Calculated properties

formula & symmetry & theory & remark & Debye temperature derived from elastic moduli [K] \\
\hline
Cd$_2$Pb$_2$SeS$_3$ & I4/mmm & MACE-MPA-0 (machine-learned potential) & - & 216.3 \\
Y$_2$AsPO$_8$ & I$\bar{4}$m2 & MACE-MPA-0+D3(BJ) (machine-learned potential) & - & 511.7 \\
YNbO4 & P2/c & MACE-MPA-0 (machine-learned potential) & - & 476.7 \\
B$_2$SbAs & P$\bar{4}$m2 & DFT-PBEsol & - & 551.3 \\
Na3AsSe4 & P-421c & DFT-PBE & - & 158.4 \\
Ga$_5$P$_4$As & Cm & MACE-MPA-0+D3(BJ) (machine-learned potential) & - & 372.0 \\
CoNiCdGe & P4mm & DFT-PBEsol & - & 348.1 \\
ZnMgSi$_2$As$_4$ & I$\bar{4}$ & PET-OMat-S+D3(BJ) (machine-learned potential) & - & 341.7 \\
SnTiSrBaO$_6$ & Pmm2 & rigid-ion Morse (force field) & doubtful & 538.2 \\
Fe$_3$Mn & Pm$\bar{3}$m & DFT-r2SCAN & doubtful & 642.6 \\
In$_2$GaAlO$_6$ & R3 & SevenNet-l3i5 (machine-learned potential) & - & 522.9 \\
In3PAsSb & Cm & DFT-PBEsol & - & 234.9 \\
TiZrSrBaO$_6$ & Pmm2 & MACE-MPA-0 (machine-learned potential) & - & 498.9 \\
PdNiCo$_6$Si$_8$ & R3 & PET-OMat-S (machine-learned potential) & - & 548.0 \\
BiSn$_5$Na$_2$ & I4/mmm & MACE-MPA-0 (machine-learned potential) & - & 156.5 \\
InGaAl2Sb4 & Pm & DFT-PBEsol & - & 244.5 \\
SnHfSiGeO$_8$ & I$\bar{4}$ & MACE-MPA-0 (machine-learned potential) & - & 524.4 \\
Li2NbBiO6 & R-3 & DFT-PBE & - & 517.4 \\
Mo$_3$Ta & Fm$\bar{3}$m & PET-MAD-S 1.6 (machine-learned potential) & - & 355.6 \\
SiGeN$_2$O & P2$_1$ & SevenNet-0 (machine-learned potential) & - & 602.3 \\
Zn4Sn2SiGeO12 & R3 & DFT-PBE & - & 568.3 \\
TaScO$_4$ & C2/m & SevenNet-0 (machine-learned potential) & - & 408.6 \\
Al$_9$Ta$_2$Ti & C2/m & PET-OMAD-S (machine-learned potential) & - & 506.6 \\
ScInN2 & P4/mmm & PET-OMAD-S (machine-learned potential) & - & 609.7 \\
PbSn$_3$Cs$_4$Cl$_{12}$ & Im$\bar{3}$m & MACE-MPA-0 (machine-learned potential) & - & 177.7 \\
CuAu-ordered Ga$_2$SbAs & - & MACE-MPA-0 (machine-learned potential) & - & 254.1 \\
GaAl$_3$As$_4$ & Pm$\bar{3}$m & GFN1-xTB (tight binding) & - & 306.1 \\
Pt$_2$Ti$_2$GeSi & R3m & DFT-PBEsol & - & 348.1 \\
Pd$_4$NiCo$_3$ & R$\bar{3}$m & SevenNet-0 (machine-learned potential) & - & 334.8 \\
AgLi$_4$Cl$_5$ & I4/mmm & DFT-PBE & - & 279.8 \\
Y3LuHf8Zr4 & P-6m2 & MACE-MPA-0 (machine-learned potential) & - & 231.0 \\
Ag$_3$LiPt$_2$H$_4$ & C2 & PET-OMat-S (machine-learned potential) & - & 196.4 \\